clean c-TaN(100) with a distorted structure, surface Ta atom (bonded to 5 N, and to C of the adsorbate; 0.4 Å below the adsorbate-free surface's top heavy atom; one of 2 alike) beside reacted CF3 (split into CF2 (on Ta) and F (on Ta)), surface concentration Γ = 0.65 nm⁻² by r2SCAN ΔSCF on r2SCAN+rVV10 geometries (remark: its lab check passed, but had no case like this; the thin slab distorts; the surface is metastable, as it has a lower form; the slab is probably too thin, so it may be 0.4 eV off; other products may be lower) → Ta 4f7/2 core-level shift with respect to the substrate line -0.48 eV, Ta 4f7/2 CLS in the initial-state approximation, relative to the substrate peak -0.61 eV, relaxation contribution to the Ta 4f7/2 chemical shift with respect to the substrate peak 0.13 eV